Task: estimate the hybrid DFT (HSE06) result for the (110) surface of Hf2NiC (space group Cmcm) (9.8 Å film) (remark: doubtful: it includes the strain energy of another functional's geometry).
Answer: specific surface energy 2.70 J m⁻²

Q: What does PET-MAD-S 1.6 (machine-learned potential) give for the (11-20) face of rhombohedral Ga3InLa4 (space group R-3m) (film thickness 5.3 Å) (remark: doubtful: the cells may differ in a second way, such as a distortion that only some of them made, so their differences needn't come from the stated change)?
A: The specific surface energy is 0.88 J m⁻².

Task: estimate the PET-MAD-S 1.6 (machine-learned potential) result for the (10-10) face of rhombohedral CdCN2 (space group R-3m) (film thickness 5.1 Å).
Answer: specific surface energy 1.10 J m⁻²

Task: estimate the r2SCAN+SOC result for the (110) face of monoclinic Cu4Ru2La3 (space group C2/m) (film thickness 7.8 Å).
Answer: specific surface energy 1.10 J m⁻²

Task: estimate the MEAM (force field) result for the (110) face of orthorhombic Ni3Fe2Mn (space group Amm2) (film thickness 6.1 Å).
Answer: specific surface energy 2.12 J m⁻²

Q: What does DFT (PBEsol) give for the (010) face of orthorhombic Rh5Si3 (space group Pbam) (film thickness 15.2 Å)?
A: The specific surface energy is 2.26 J m⁻².

Q: What does r2SCAN+SOC give for the (110) surface of TaNb2Al (space group P4/mmm) (7.2 Å film)?
A: The specific surface energy is 2.33 J m⁻².

Q: What does DFT (r2SCAN) give for the (110) surface of InTaO3 (space group C2/m) (12.5 Å film)?
A: The specific surface energy is 0.57 J m⁻².

Task: estimate the DFT (r2SCAN) result for the (110) face of FeGeO3 clinopyroxene (film thickness 13.0 Å) (remark: doubtful).
Answer: specific surface energy 0.81 J m⁻²

Q: What does DFT (LDA) give for the (010) face of monoclinic Al6Cu2NiPt (space group Cm) (film thickness 8.3 Å) (remark: doubtful: it includes the strain energy of another functional's geometry)?
A: The specific surface energy is 1.70 J m⁻².

Q: What does DFT (PBEsol) give for the (11-20) face of rhombohedral ZnRhSr2 (space group R3m) (film thickness 4.3 Å)?
A: The specific surface energy is 0.64 J m⁻².

Task: estimate the DFT (PBEsol) result for the (100) face of tetragonal MnTiSb (space group P4/nmm) (film thickness 6.1 Å) (remark: doubtful).
Answer: specific surface energy 1.76 J m⁻²

Q: What does hybrid DFT (HSE06) give for the (110) surface of SrPtAs (space group I41md) (13.6 Å film) (remark: doubtful: it includes the strain energy of another functional's geometry)?
A: The specific surface energy is 0.78 J m⁻².

Q: What does HSE12 give for the (100) face of monoclinic ZrHf4C2N3 (space group C2/m) (film thickness 9.3 Å) (remark: doubtful: it includes the strain energy of another functional's geometry)?
A: The specific surface energy is 2.96 J m⁻².

Task: estimate the DFT (r2SCAN) result for the (101) face of tetragonal PdIr2Ti3 (space group P4/mmm) (film thickness 11.1 Å).
Answer: specific surface energy 2.38 J m⁻²

Task: estimate the DFT (PBEsol) result for the (10-10) surface of Zr3RuRh2 (space group P-3m1) (4.0 Å film).
Answer: specific surface energy 2.06 J m⁻²

Task: estimate the MACE-MPA-0 (machine-learned potential) result for the (101) face of tetragonal Cu5Ta (space group P4/mmm) (film thickness 10.5 Å).
Answer: specific surface energy 1.57 J m⁻²

Task: estimate the PBEsol+SOC result for the (10-10) face of trigonal Fe4MoTa (space group P-3m1) (film thickness 4.0 Å).
Answer: specific surface energy 3.32 J m⁻²

Task: estimate the DFT (PBEsol) result for the (10-10) face of trigonal Bi2NiAu (space group P-3m1) (film thickness 3.8 Å).
Answer: specific surface energy 0.51 J m⁻²

Task: estimate the hybrid DFT (HSE06) result for the (100) surface of HgTlCl (space group P4/nmm) (6.5 Å film) (remark: doubtful: it includes the strain energy of another functional's geometry).
Answer: specific surface energy 0.12 J m⁻²

Task: estimate the r2SCAN+D3(BJ)-ATM result for the (100) surface of RbNa2SbO4 (space group I-42m) (8.9 Å film).
Answer: specific surface energy 0.68 J m⁻²

Task: estimate the PET-OMAD-S (machine-learned potential) result for the (001) surface of Ni4Au2Si7 (space group C2/m) (22.4 Å film).
Answer: specific surface energy 1.86 J m⁻²

Q: What does HSEsol give for the (100) face of tetragonal AlZn2Mg2 (space group P4/mbm) (film thickness 9.9 Å) (remark: doubtful: it includes the strain energy of another functional's geometry)?
A: The specific surface energy is 1.06 J m⁻².

Q: What does PET-MAD-S 1.6 (machine-learned potential) give for the (10-10) surface of La4AsTe3 (space group R-3m) (6.4 Å film)?
A: The specific surface energy is 1.00 J m⁻².